First-principles data

1. YGa6Al (space group P4/mmm), neutral C interstitial, 64-atom cell: r2SCAN DOS near EF (about ±0.4 eV) 0.367 states/eV per atom
2. tetragonal TiIr2Ga (space group P4/mmm, tetragonal), neutral Ti-on-Ir antisite (Ti_Ir), supercell of 32 atoms: LDA DOS near EF (about ±0.4 eV) 0.564 states/eV per atom